Calculated properties

We ran r2SCAN meta-GGA on CaF2-type NiSi2 (temperature: 600 K) and found that its frequency below which heat is carried (50%) is 145 cm-1 and its frequency below which heat is carried (90%) is 300 cm-1.
We ran r2SCAN+U on BiMnIrO6 in P42nm (temperature: 300 K) and found that its frequency below which heat is carried in 100 nm grains (50%) is 75 cm-1 and its frequency below which heat is carried in 100 nm grains (90%) is 245 cm-1.
We ran r2SCAN+rVV10 on Cu3(TeO3)2Br2 in C2/m (at 300 K) and found that its lattice thermal conductivity within one 100 nm grain (a) is 1.3 W/(m K), its lattice thermal conductivity within one 100 nm grain (b) is 2.9 W/(m K) and its lattice thermal conductivity within one 100 nm grain (c) is 0.56 W/(m K).
We ran HSE06 hybrid DFT on AgPSe2 in P212121 and found that its electronic permittivity is 6.99, its refractive index is 2.64, its birefringence is 0.369, its reflectance below the gap is 0.204 and its electronic polarisability is 16.2 Å³ per formula unit.